First-principles data

According to LAK on r2SCAN geometries, an O atom (bonded to 2 In and 1 Ga at 1.82 to 2.20 Å) in a-InGaZnO<sub>4</sub> obtained at a quenching rate of 270 K ps⁻¹ (non-defective cell, melt-quench realization 2) (remark: such values missed their lab check; a learned potential made the glass) has an electric quadrupole coupling constant C_Q of the O-17 nucleus of 5.22 MHz. At the transition-state theory on HSE06-D3(BJ)//r2SCAN+rVV10 level, tricarbonyl(1,3-cyclohexadiene)ruthenium adsorbed on a full inhibitor layer of acetic acid (bound by AcOH + OH* → C2H3O2* + H2O; 3.4 per nm²) on a-SiO<sub>2</sub> with an OH site density of 4.1 sites/nm² (in-plane cell area 1.45 nm², pressure of the gas 10 Pa) (remark: not checked against measurements; one patch of a glass that a learned potential made; the slab has a lower form; with estimated vibrations) shows a log10 of the equilibrium site occupancy (fraction of sites) by the intact molecule at 250 °C, neglecting reactions of -7.8.